GGA-PBEsol gives cubic HNTi (F$\bar{4}$3m) (+4.5% shear strain between [001] and [110]) a theoretical band-gap energy of 0.35 eV.
r2SCAN meta-GGA gives monoclinic CdLiO$_2$Rb (C2/m) (+3% biaxial strain in the (001) plane, other dimensions held) a ΔE vs. the undeformed cell of 11.68 meV per atom and an average in-plane stress (tensile positive) of 3.591 GPa.
r2SCAN meta-GGA gives TaWGeSi3 (P4mm) (-0.8% biaxial strain in the (100) plane) a density of states N(E) averaged over approximately E$_F$ ± 0.2 eV of 0.211 states/eV per atom, a ΔE vs. the undeformed cell of 2.210 meV per atom and an average in-plane stress (tensile positive) of -3.239 GPa.
GGA-PBEsol gives hexagonal InSbSn (P6$_3$mc) (-2.4% uniaxial strain along [0001]) a cell volume per atom of 28.7 Å3/atom.
r2SCAN meta-GGA predicts that Sc2Rh4Cu2B (I4/mmm) has a cell volume per atom of 13.6 Å3/atom.
DFT-LDA predicts that rhombohedral TaTe$_2$ (R3m) has a density of states N(E) averaged over approximately E$_F$ ± 0.2 eV of 0.919 states/eV per atom and a mean Fermi velocity ⟨v$_F$⟩ of 2.633 10⁵ m/s.
HSEsol predicts that orthorhombic InN$_3$Sc$_2$ (Immm) has a theoretical band-gap energy of 2.16 eV.
GGA-PBEsol gives NaLi5Cl3Br3 (P1) an orientationally averaged electronic relative permittivity ε$_r$,∞ of 2.620 and an isotropically averaged refractive index n(λ → ∞) of 1.619.
r2SCAN meta-GGA gives CsBa2O6I (R3) (remark: doubtful) a hole eff. mass (directional harmonic avg.) of 3.246 m₀.
MS2 predicts that orthorhombic CaClCs$_2$I$_3$ (Immm) (remark: doubtful) has a hole eff. mass (directional harmonic avg.) of 1.672 m₀.
GGA-PBEsol predicts that orthorhombic N$_2$TiW$_2$Zr (Amm2) has a density of states N(E) averaged over approximately E$_F$ ± 0.2 eV of 0.665 states/eV per atom, an orientationally averaged unscreened plasma frequency of 4.154 eV and a direction-averaged ρλ of 11.33 10⁻¹⁶ Ω m².
SevenNet-l3i5+D3(BJ) (machine-learned potential) gives Hg2Zn3Se4Te (R3m) (+1% biaxial strain in the (0001) plane) a cell volume per atom of 26.8 Å3/atom.
rMS-RPBEl gives rhombohedral Re$_4$S$_4$SeTe$_3$ (R3m) (+1% biaxial strain in the (0001) plane) a cell volume per atom of 21.3 Å3/atom.
PBEsol+SOC predicts that cubic Ba$_2$MnO$_6$Ti (Fm$\bar{3}$m) (remark: not the ground state) has a maximum local spin moment of 2.606 μB and a max. abs. orbital moment on a single atom of 0.022 μB.
DFT-LDA predicts that RbKNaSb (P63mc) has a hole eff. mass (directional harmonic avg.) of 0.669 m₀, a Voigt–Reuss–Hill shear modulus of 10.39 GPa, a Young's modulus (Voigt–Reuss–Hill average) of 25.98 GPa, an elastic constant C$_{11}$ of 33.92 GPa and an elastic constant C$_{12}$ of 11.00 GPa.
GGA-PBEsol gives rhombohedral ordered In$_{0.25}$Ga$_{0.75}$Sb (R3m) a lowest optical phonon frequency at Γ (imaginary shown as negative) of 30.34 1/cm.
TM gives tetragonal MoSe$_2$ (P4$_2$/mnm) a cell volume per atom of 21.1 Å3/atom.
r2SCAN meta-GGA predicts that cubic Se$_4$Tl$_3$V (I$\bar{4}$3m) has a cell volume per atom of 29.9 Å3/atom.
PET-MAD-S 1.6+D3(BJ) (machine-learned potential) predicts that tetragonal As$_2$GeMg (I$\bar{4}$2d) (at 2 GPa) (remark: without LO-TO splitting) has a top zone-centre optical mode of 313 1/cm.
SevenNet-l3i5 (machine-learned potential) gives Hf4ZnSnO2 (P-6m2) a compression modulus of 126 GPa.
HSE06 hybrid DFT predicts that tetragonal NbNiRu$_2$ (P4/mmm) has a theoretical band-gap energy of 0.00 eV.
GGA-PBEsol predicts that monoclinic C$_2$N$_4$NbTa$_4$Zr (Cm) has a cell volume per atom of 11.8 Å3/atom.
MACE-MPA-0 (machine-learned potential) predicts that cubic MgNi$_4$Zr (F$\bar{4}$3m) has a longitudinal acoustic velocity (polycrystalline average) of 5.915 km/s, a S-wave velocity of the polycrystalline material of 3.192 km/s and an elastic-constant Debye temperature T$_D$ of 445.4 K.
HSE12 predicts that VTa2N3 (R32) has a lowest optical phonon frequency at Γ (imaginary shown as negative) of 238.7 1/cm.